DFT results

We ran HSE06 hybrid DFT on a Cl substitutional on S (3-fold site) in MgTi₄S₈ [R3̄m] (1 of 32 replaced) and found that its ΔE_sub is -0.56 eV.
We ran DFT (PBEsol) on a neutral Pd vacancy (8-fold site) in Ca₃HfPd₄ [P4/mmm] (relative to the pure elements, supercell of 32 atoms) and found that its defect formation enthalpy ΔH_f is 1.06 eV.